Computed values

Q: What does r2SCAN+rVV10 give for CrAt$_{3}$ [R-3]?
A: The electron mass (in the ab plane) is 2.8 m_e and the electron mass (along c) is 1.4 m_e.

Task: estimate the r2SCAN+rVV10 result for C$_{22}$H$_{24}$N$_{4}$O$_{8}$ [P-1].
Answer: electron mass (at 4° from a) 2.2 m_e and electron mass (at 5° from the normal to the ac plane) 6.8 m_e

Q: What does r2SCAN give for GeP$_{7}$ [P2$_{1}$/c]?
A: The electron mass (at 5° from a) is 0.64 m_e, the electron mass (along b) is 0.66 m_e and the electron mass (at 5° from the normal to the ab plane) is 1.0 m_e.

Q: What does r2SCAN+rVV10 give for CHF$_{2}$KO$_{4}$S$_{2}$ [P2$_{1}$/c]?
A: The electron mass (along b) is 6.1 m_e, the electron mass (normal to the bc plane) is 7.9 m_e and the electron mass (along c) is 16 m_e.

Task: estimate the r2SCAN+rVV10 result for C$_{14}$H$_{9}$BrOS [P2$_{1}$].
Answer: electron mass (along a) 2.1 m_e, electron mass (along b) 3.2 m_e and electron mass (along c) 27 m_e

Q: What does r2SCAN give for Er$_{2}$MoO$_{6}$ [C2/c]?
A: The electron mass (at 4° from c) is 4.1 m_e, the electron mass (at 4° from the normal to the bc plane) is 28 m_e and the electron mass (along b) is 46 m_e.

Q: What does r2SCAN+U give for CaUNbO6 [P-31c]?
A: The electron mass (in the ab plane) is 6.1 m_e and the electron mass (along c) is 16 m_e.

Task: estimate the r2SCAN result for Zn$_{8}$O$_{2}$(BO$_{3}$)$_{3}$(OH)$_{3}$ [R32].
Answer: electron mass (in the ab plane) 0.44 m_e and electron mass (along c) 0.46 m_e

Task: estimate the r2SCAN+rVV10 result for C$_{8}$H$_{5}$BF$_{3}$IO$_{4}$ [P-1].
Answer: electron mass (at 5° from the normal to the bc plane) 9.2 m_e and electron mass (at 3° from the normal to the ab plane) 26 m_e

Task: estimate the r2SCAN+rVV10 result for K$_{2}$BaNpTe$_{4}$ [P2/m].
Answer: electron mass (along b) 2.5 m_e and electron mass (along a) 9.1 m_e

Task: estimate the r2SCAN+U result for Ca$_{2}$MnVO$_{6}$ [P2$_{1}$/m].
Answer: electron mass (along b) 1.0 m_e and electron mass (along [101]) 1.5 m_e

Task: estimate the r2SCAN result for Na$_{3}$ReO$_{4}$(OH)$_{2}$ [P2$_{1}$/m].
Answer: electron mass (along c) 3.3 m_e, electron mass (along b) 13 m_e and electron mass (normal to the bc plane) 26 m_e

Task: estimate the r2SCAN result for SrZnTeO$_{5}$ [C2/c].
Answer: electron mass (at 12° from c) 0.40 m_e and electron mass (across that direction) 0.36 m_e

Task: estimate the r2SCAN result for ordered W$_{0.5}$Mo$_{0.5}$O$_{3}$ [Amm2].
Answer: electron mass (along a) 0.28 m_e, electron mass (along c) 1.0 m_e and electron mass (along b) 1.0 m_e

Q: What does r2SCAN+rVV10 give for Cs$_{3}$K$_{2}$P$_{4}$ [C2/m]?
A: The electron mass (at 2° from c) is 0.41 m_e, the electron mass (along b) is 2.8 m_e and the electron mass (at 2° from the normal to the bc plane) is 3.3 m_e.

Q: What does r2SCAN give for FrCu(SO4)2 [P-1]?
A: The electron mass (at 7° from a) is 13 m_e.

Q: What does r2SCAN give for La$_{4}$Al$_{6}$O$_{15}$ [C2/c]?
A: The electron mass (normal to the bc plane) is 0.57 m_e, the electron mass (along b) is 0.60 m_e and the electron mass (along c) is 0.74 m_e.

Task: estimate the r2SCAN+rVV10 result for C$_{10}$H$_{12}$BrNO$_{2}$ [P2$_{1}$].
Answer: electron mass (along a) 3.8 m_e and electron mass (along b) 11 m_e

Task: estimate the r2SCAN result for NdBi$_{2}$O$_{4}$Br [P4/mmm].
Answer: electron mass (in the ab plane) 0.22 m_e and electron mass (along c) 0.56 m_e

Task: estimate the r2SCAN+rVV10 result for K$_{2}$Hf$_{2}$S$_{5}$ [C2/c].
Answer: electron mass (along b) 1.0 m_e, electron mass (at 7° from [10−1]) 1.3 m_e and electron mass (along [101]) 2.8 m_e

Task: estimate the r2SCAN+rVV10 result for BaHgBr$_{4}$ [I4$_{1}$/a].
Answer: electron mass (in the ab plane) 0.41 m_e and electron mass (along c) 0.59 m_e

Task: estimate the r2SCAN+rVV10 result for Sn2WO5 [P21/c].
Answer: electron mass (at 2° from the normal to the bc plane) 1.3 m_e, electron mass (along b) 2.0 m_e and electron mass (at 2° from c) 3.3 m_e

Task: estimate the r2SCAN+rVV10 result for C$_{22}$H$_{14}$ [P2$_{1}$].
Answer: electron mass (along b) 2.2 m_e, electron mass (at 8° from the normal to the ab plane) 7.3 m_e and electron mass (at 8° from a) 8.4 m_e

Q: What does r2SCAN+U give for CaMnO3 [P6322]?
A: The electron mass (in the ab plane) is 14 m_e and the electron mass (along c) is 3.0 m_e.

Q: What does r2SCAN+rVV10 give for RbCuGa$_{2}$Br$_{8}$ [P-3]?
A: The electron mass (in the ab plane) is 0.38 m_e and the electron mass (along c) is 0.39 m_e.

Task: estimate the r2SCAN result for Ag$_{2}$Hg$_{2}$Te$_{3}$O$_{12}$ [P2$_{1}$/c].
Answer: electron mass (at 8° from the normal to the bc plane) 0.29 m_e, electron mass (along b) 0.38 m_e and electron mass (at 8° from c) 0.49 m_e

Q: What does r2SCAN give for CuNbF6 [R-3]?
A: The electron mass (in the ab plane) is 6.5 m_e and the electron mass (along c) is 15 m_e.

Task: estimate the r2SCAN result for BaAgSF [P4/nmm].
Answer: electron mass (in the ab plane) 0.41 m_e and electron mass (along c) 0.55 m_e

Q: What does r2SCAN give for RbNbO(P$_{2}$O$_{7}$) [P2$_{1}$/c]?
A: The electron mass (along a) is 0.97 m_e.

Q: What does r2SCAN+rVV10 give for Rb$_{2}$Hg$_{3}$Te$_{2}$ [C2/m]?
A: The electron mass (along b) is 0.14 m_e, the electron mass (at 13° from the normal to the ab plane) is 0.19 m_e and the electron mass (at 13° from a) is 0.83 m_e.

Task: estimate the r2SCAN+rVV10 result for C$_{12}$H$_{18}$N$_{6}$O [C2/c].
Answer: electron mass (along [10−1]) 3.4 m_e and electron mass (at 13° from [101]) 32 m_e

Task: estimate the r2SCAN result for Ac2IF5 [Immm].
Answer: electron mass (along c) 0.34 m_e, electron mass (along a) 0.40 m_e and electron mass (along b) 0.46 m_e